compound & system & theory & remark & result \\
\hline
Zn2SnO4 (P4122) containing 7.7×10²⁰ cm⁻³ substitutional Ga on Zn sites (3.12% site fraction) & periodic array of neutral dopants, site beside 6 O, at the undoped r2SCAN lattice, site symmetry 2, no spin-orbit coupling & TASK on r2SCAN geometries & the same calculation in HSE06 missed its lab check; another form is close in energy, and other methods may prefer it & computed band-gap change ΔEg for jellium electron doping of the pure host to the same carrier concentration -0.028 eV; shift of the absorption edge to higher energy in the dopant-free host with the same number of extra electrons in jellium 0.858 eV; electron optical mass in the jellium-doped pure host at equal carrier density 0.414 mₑ; Drude plasma frequency of the pristine host with the same electron concentration and a uniform compensating background 1.60 eV \\
BP (F-43m) at 3.12% Sn occupancy of the B site (1.3×10²¹ Sn atoms per cm³) & periodic array of neutral dopants, at the undoped r2SCAN lattice, no spin-orbit coupling & LAK on r2SCAN geometries & the same calculation in HSE06 missed its lab check & computed band-gap change ΔEg for jellium electron doping of the pure host to the same carrier concentration -0.011 eV; electron optical mass in the jellium-doped pure host at equal carrier density 0.416 mₑ; Drude plasma frequency of the pristine host with the same electron concentration and a uniform compensating background 2.11 eV \\
BAs (F-43m) with Zn on 1.56% of the B sites (5.7×10²⁰ cm⁻³) & periodic array of neutral dopants, at the undoped r2SCAN lattice, no spin-orbit coupling & HSE06 on r2SCAN geometries & this method missed its lab check & computed ΔEg (undoped host, same hole density, jellium background) -0.012 eV; m*_opt (undoped host + jellium, same hole concentration) 0.331 mₑ; unscreened plasma energy Ep of the host crystal with the same hole density compensated by jellium instead of dopant ions 1.54 eV \\
AlP:Be (F-43m, N_Be = 3.8×10²⁰ cm⁻³, 1.56% of Al sites) & periodic array of neutral dopants, at the undoped r2SCAN lattice, no spin-orbit coupling & HSE06 on r2SCAN geometries & this method missed its lab check & computed ΔEg (undoped host, same hole density, jellium background) 0.001 eV; m*_opt (undoped host + jellium, same hole concentration) 0.600 mₑ; unscreened plasma energy Ep of the host crystal with the same hole density compensated by jellium instead of dopant ions 0.935 eV \\
hexagonal AlN (P63mc) in which O substitutes for 1.39% of the N (dopant concentration 6.7×10²⁰ cm⁻³) & periodic array of neutral dopants, at the undoped r2SCAN lattice, no spin-orbit coupling & TASK on r2SCAN geometries & the same calculation in HSE06 missed its lab check & computed band-gap change ΔEg for jellium electron doping of the pure host to the same carrier concentration -0.030 eV \\
AlP (F-43m) with Cd on 3.12% of the Al sites (7.6×10²⁰ cm⁻³) & periodic array of neutral dopants, at the undoped r2SCAN lattice, no spin-orbit coupling & r2SCAN & the same calculation in HSE06 missed its lab check & computed ΔEg (undoped host, same hole density, jellium background) 0.027 eV; m*_opt (undoped host + jellium, same hole concentration) 0.645 mₑ; unscreened plasma energy Ep of the host crystal with the same hole density compensated by jellium instead of dopant ions 1.27 eV \\
SiGe:Zn (F-43m, N_Zn = 3.7×10²⁰ cm⁻³, 1.56% of Si sites) & ordered alloy, periodic array of neutral dopants, at the undoped r2SCAN lattice, no spin-orbit coupling & r2SCAN & the same calculation in HSE06 missed its lab check & computed ΔEg (undoped host, same hole density, jellium background) 0.016 eV; m*_opt (undoped host + jellium, same hole concentration) 0.318 mₑ; unscreened plasma energy Ep of the host crystal with the same hole density compensated by jellium instead of dopant ions 1.78 eV \\
P-doped ZnO (P63mc, 2.78% of Zn sites substituted, 1.2×10²¹ cm⁻³) & periodic array of neutral dopants, at the undoped r2SCAN lattice, site symmetry m, no spin-orbit coupling & TASK on r2SCAN geometries & the same calculation in HSE06 missed its lab check; another form is close in energy, and other methods may prefer it & computed band-gap change ΔEg for jellium electron doping of the pure host to the same carrier concentration -0.068 eV; shift of the absorption edge to higher energy in the dopant-free host with the same number of extra electrons in jellium 1.225 eV; electron optical mass in the jellium-doped pure host at equal carrier density 0.458 mₑ; Drude plasma frequency of the pristine host with the same electron concentration and a uniform compensating background 1.88 eV \\
AlAs (F-43m) with Si on 1.56% of the Al sites (3.4×10²⁰ cm⁻³) & periodic array of neutral dopants, at the undoped r2SCAN lattice, no spin-orbit coupling & LAK on r2SCAN geometries & the same calculation in HSE06 missed its lab check & computed band-gap change ΔEg for jellium electron doping of the pure host to the same carrier concentration 0.000 eV; electron optical mass in the jellium-doped pure host at equal carrier density 0.404 mₑ; Drude plasma frequency of the pristine host with the same electron concentration and a uniform compensating background 1.08 eV \\
InSb:Se (F-43m, N_Se = 9.0×10²⁰ cm⁻³, 6.25% of Sb sites) & periodic array of neutral dopants, at the undoped r2SCAN+rVV10 lattice, no spin-orbit coupling & LAK on r2SCAN geometries & the same calculation in HSE06 missed its lab check & computed band-gap change ΔEg for jellium electron doping of the pure host to the same carrier concentration -0.010 eV \\
BP (F-43m) with Si on 6.25% of the P sites (2.7×10²¹ cm⁻³) & periodic array of neutral dopants, at the undoped r2SCAN lattice, no spin-orbit coupling & LAK on r2SCAN geometries & the same calculation in HSE06 missed its lab check & computed ΔEg (undoped host, same hole density, jellium background) 0.041 eV; m*_opt (undoped host + jellium, same hole concentration) 0.450 mₑ; unscreened plasma energy Ep of the host crystal with the same hole density compensated by jellium instead of dopant ions 2.86 eV \\
O-site-doped In2O3 (Ia-3) with [Br]/([Br] + [O]) = 2.08% (9.5×10²⁰ cm⁻³) & periodic array of neutral dopants, at the undoped r2SCAN lattice, no spin-orbit coupling & HSE06 on r2SCAN geometries & this method missed its lab check & computed band-gap change ΔEg for jellium electron doping of the pure host to the same carrier concentration -0.108 eV; shift of the absorption edge to higher energy in the dopant-free host with the same number of extra electrons in jellium 1.134 eV; electron optical mass in the jellium-doped pure host at equal carrier density 0.368 mₑ; Drude plasma frequency of the pristine host with the same electron concentration and a uniform compensating background 1.89 eV \\
AlP:C (F-43m, N_C = 7.6×10²⁰ cm⁻³, 3.12% of P sites) & periodic array of neutral dopants, at the undoped r2SCAN lattice, no spin-orbit coupling & TASK on r2SCAN geometries & the same calculation in HSE06 missed its lab check & computed ΔEg (undoped host, same hole density, jellium background) 0.030 eV; m*_opt (undoped host + jellium, same hole concentration) 0.633 mₑ; unscreened plasma energy Ep of the host crystal with the same hole density compensated by jellium instead of dopant ions 1.29 eV \\
Zn2SnO4 (P4122):Sb_Sn 25%, 3.1×10²¹ cm⁻³ & periodic array of neutral dopants, at the undoped r2SCAN lattice, no spin-orbit coupling & HSE06 on r2SCAN geometries & this method missed its lab check & computed band-gap change ΔEg for jellium electron doping of the pure host to the same carrier concentration -0.291 eV; shift of the absorption edge to higher energy in the dopant-free host with the same number of extra electrons in jellium 1.766 eV; electron optical mass in the jellium-doped pure host at equal carrier density 0.539 mₑ; Drude plasma frequency of the pristine host with the same electron concentration and a uniform compensating background 2.81 eV \\
cubic BN (F-43m) with Mg at 6.25% of the B positions and a dopant density of 5.3 × 10²¹ /cm³ & periodic array of neutral dopants, at the undoped r2SCAN lattice, no spin-orbit coupling & HSE06 on r2SCAN geometries & this method missed its lab check & computed ΔEg (undoped host, same hole density, jellium background) -0.043 eV; m*_opt (undoped host + jellium, same hole concentration) 0.714 mₑ; unscreened plasma energy Ep of the host crystal with the same hole density compensated by jellium instead of dopant ions 3.20 eV \\
InAs:Ca (F-43m, N_Ca = 2.8×10²⁰ cm⁻³, 1.56% of In sites) & periodic array of neutral dopants, at the undoped r2SCAN+rVV10 lattice, no spin-orbit coupling & r2SCAN & the same calculation in HSE06 missed its lab check & computed ΔEg (undoped host, same hole density, jellium background) 0.005 eV; absorption-edge upshift ΔE (undoped host + jellium, same hole concentration p) 0.252 eV; m*_opt (undoped host + jellium, same hole concentration) 0.470 mₑ; unscreened plasma energy Ep of the host crystal with the same hole density compensated by jellium instead of dopant ions 0.903 eV \\
rutile GeO2 (P42/mnm) with Sb on 6.25% of the Ge sites (2.2×10²¹ cm⁻³) & periodic array of neutral dopants, at the undoped r2SCAN lattice, no spin-orbit coupling & HSE06 on r2SCAN geometries & this method missed its lab check & computed band-gap change ΔEg for jellium electron doping of the pure host to the same carrier concentration -0.178 eV; shift of the absorption edge to higher energy in the dopant-free host with the same number of extra electrons in jellium 1.782 eV; electron optical mass in the jellium-doped pure host at equal carrier density 0.510 mₑ; Drude plasma frequency of the pristine host with the same electron concentration and a uniform compensating background 2.46 eV \\
GaSb (F-43m) at 6.25% Zn occupancy of the Ga site (1.1×10²¹ Zn atoms per cm³) & periodic array of neutral dopants, at the undoped r2SCAN+rVV10 lattice, no spin-orbit coupling & TASK on r2SCAN geometries & the same calculation in HSE06 missed its lab check & computed ΔEg (undoped host, same hole density, jellium background) 0.002 eV; absorption-edge upshift ΔE (undoped host + jellium, same hole concentration p) 0.732 eV; m*_opt (undoped host + jellium, same hole concentration) 0.336 mₑ; unscreened plasma energy Ep of the host crystal with the same hole density compensated by jellium instead of dopant ions 2.12 eV \\